Computed values

interstitial H near the interface of amorphous Y2O3 on amorphous SiO2 (3.8 Å into the amorphous Y2O3 from interface 1, bonded to 1 O at charge +2, bonded to 3 Y at charge -1) was studied in HSE06 (remark: one site in one model; a charge may be bound only by the small cell; its depth differs with its charge; this method missed its lab check), where its isotropic hyperfine coupling constant A$_{iso}$ of the 17O nucleus with the most spin density, charge state +2 equals -57.1 MHz.